DFT results

Calculations on a (10-10) slab of As2 Hf1 Mg1 (space group #166) (4.4 Å film) with TM yield a near-Fermi-level density of states (DOS, window half-width ≈ 0.2 eV) of 0.364 states/eV per atom.

Calculations on Zn incorporated on the Al sublattice in Al1 Co1 Hf1 Ru1 (space group #216) (1 in 8) with PBEsol yield a substitutional energy of 1.34 eV.